Simulation summary

At the PET-MAD-S 1.6 (machine-learned potential) level, a neutral Al monovacancy (12-fold site) in Al$_6$CoSi$_2$ [#157] (27-atom supercell, elemental reference states) shows an E$_{form}$ of 1.39 eV.
At the DFT (LDA) level, Sb incorporated on the Te sublattice (site 2 of 2) in Pt$_3$Se$_4$Te$_2$ [#146] (1 in every 8 substituted) shows a density of electronic states g(E) within roughly 0.4 eV on either side of the Fermi level of 0.328 states/eV per atom.
At the DFT-PBEsol level, Nb incorporated on the Zr sublattice (11-fold site) in Bi$_2$AuZr$_6$ [#157] (1 in every 18 substituted) shows a substitutional energy of 1.19 eV.
According to DFT-PBEsol, a neutral Ba-on-La antisite in BaLaNO [R3m] (28-atom cell, from the pure elements) has an E$_{form}$ of 2.68 eV.
At the r²SCAN+rVV10 level, a two-dimensional (2D) nanosheet of MnTi$_2$Te$_6$ [#12] (1L) shows a cleaving energy of 0.35 J m-2.
According to DFT-HSE06, Cd$_4$STe$_3$ [#31] (remark: doubtful: it includes the strain energy of another functional's geometry) has a formation energy from the elements of -0.61 eV/atom.
According to DFT-HSE06, Ti4CrPd3 [P4/mmm] (remark: doubtful: it includes the strain energy of another functional's geometry) has a formation energy from the elements of -0.32 eV/atom.
According to DFT-HSE06, Ti substituting for Nb in ZrNb3O6 [R-3] (1 in 12) has a lattice parameter a of 8.153 angstrom, a c-axis lattice parameter of 14.41 angstrom, an average distance from the dopant site to its 5 nearest neighbors of 2.071 angstrom and a volume change per atom of -0.675 %.
According to DFT-PBEsol, Ru incorporated on the Ir sublattice in Ir$_3$Zr$_5$ [#193] (1 in every 12 substituted) has a substitutional energy of 0.90 eV.
According to DFT-PBEsol, Al$_2$O$_3$ [#15] has a formation energy from the elements of -2.95 eV/atom. In the lab, Al2O3 (corundum, R-3c) shows a formation enthalpy of -1675.7 kJ/mol (single crystal, 298.15 K, combustion calorimetry).
According to r²SCAN+rVV10, the (11$\bar{2}$0) delta-Ni$_2$Al$_3$ surface (film 6.0 angstroms in thickness) has a work function Φ of 4.82 eV.
At the DFT-r2SCAN level, Fe$_3$Zr$_2$Ge [#194] shows a lattice parameter a of 5.016 angstrom and a c-axis lattice parameter of 8.315 angstrom. In experiments on it, a = 5.02, c = 8.169 Å (MgZn2 type).
At the r²SCAN+rVV10 level, Mn incorporated on the Sn sublattice in rutile SnO$_2$ [#136] (1 in every 8 substituted) shows a total spin magnetic moment of the cell of 3 μB and a max. atomic spin moment m$_s$ of 2.696 μB.
According to PET-OMat-S (machine-learned potential), Al incorporated on the B sublattice in MoB$_3$ [#166] (1 in every 24 substituted) has a substitutional energy of 3.21 eV.
At the DFT-HSE06 level, the (11$\bar{2}$0) InAgTi surface [#194] (film 7.0 angstroms in thickness) shows a density of electronic states g(E) within roughly 0.2 eV on either side of the Fermi level of 0.698 states/eV per atom.
At the PET-MAD-S 1.6 (machine-learned potential) level, Mg4Cd5HgTe10 [C222] shows a formation energy from the elements of -0.75 eV/atom.
According to HISS, the (110) face of F₅KRb₄ [I4/m] (12.4 Å slab) has a calculated direct gap E$_g$,dir of 7.197 eV.
According to PET-OMat-S (machine-learned potential), Rh substituting for Co (next to 5 Hf and 2 Zr) in Hf3ZrCo2 [Pmc21] (1 in 8) has a substitutional energy of -0.80 eV.
At the DFT-PBEsol level, a neutral Ga vacancy (site 1 of 3) in Ga5AlN6 [C222] (24-atom cell) (remark: doubtful: the cell, or its vacuum, may be too small for this result) shows a total spin magnetic moment of the cell of 1 μB and a max. atomic spin moment m$_s$ of 0.371 μB.
According to DFT-r2SCAN, the (001) MoZrGe surface [#62] (film 8.3 angstroms in thickness) has a density of electronic states g(E) within roughly 0.2 eV on either side of the Fermi level of 0.671 states/eV per atom.
According to DFT-PBEsol, the (110) surface of CoAg3Zn4 [P4/mmm] (10.1 Å film) has a calculated bandgap energy of 0.00 eV.
At the HSEsol level, Mo$_2$TaN$_3$ [#162] shows a density of electronic states g(E) within roughly 0.4 eV on either side of the Fermi level of 0.356 states/eV per atom.
At the DFT-PBEsol level, Cu substituting for Ni (site 3 of 3) in NbNi7 [P-6m2] (1 in 21) shows a density of electronic states g(E) within roughly 0.4 eV on either side of the Fermi level of 1.286 states/eV per atom.
At the DFT-HSE06 level, In2AlAs2Sb [Cm] shows a formation energy from the elements of -0.36 eV/atom.
According to HISS+SOC, the (010) Ga$_2$TiF$_8$ surface [#12] (film 3.4 angstroms in thickness) has a calculated direct gap E$_g$,dir of 4.808 eV.
According to DFT-HSE06, the (101) ScLa$_4$ surface [#139] (film 10.7 angstroms in thickness) has a density of electronic states g(E) within roughly 0.2 eV on either side of the Fermi level of 1.284 states/eV per atom.
According to DFT-PBEsol, the (010) surface of Sc6GeSe2S3 [C2/m] (16.8 Å film) has a surface energy of 1.01 J m-2.
According to DFT-HSE06, the (10$\bar{1}$0) HgPdLa surface [#189] (film 6.7 angstroms in thickness) has a work function Φ of 2.99 eV.
According to DFT-PBEsol, a neutral Zn-on-P antisite (5-fold site) in ZnIr$_4$Ca$_2$P$_3$ [#115] (30-atom supercell, elemental reference states) has an E$_{form}$ of 1.43 eV.
At the DFT-r2SCAN level, a neutral Mn monovacancy (next to 3 Al, 6 Mn and 3 Ta) in AlMn$_8$CrTa$_2$ [#156] (36-atom supercell, elemental reference states) (remark: doubtful) shows an E$_{form}$ of 1.89 eV.
At the DFT-PBEsol level, Na incorporated on the Ca sublattice (site 2 of 3) in AuCa$_5$Si$_2$ [#69] (1 in every 20 substituted) shows a substitutional energy of 0.99 eV.
At the DFT-PBEsol level, a neutral O monovacancy (2-fold site) in Nb$_2$Ta$_2$SrO$_6$ [#123] (33-atom host supercell) shows a density of electronic states g(E) within roughly 0.4 eV on either side of the Fermi level of 0.315 states/eV per atom.